formula & method & remark & result \\
\hline
Pm-3m Ti3InN(111) on R-3m GeSb2Te4(0001) & r2SCAN+rVV10 & this method failed a lab check: work of separation & work of separation W_sep 2.18 J m-2 \\
Fm-3m Cu (111) deposited on P42/mnm RuO2 (110), coincidence cell 3 & r2SCAN+rVV10 & - & work of separation W_sep 1.92 J m-2; closest atomic contact across the interface 1.90 Å; V_CPD -0.495 eV \\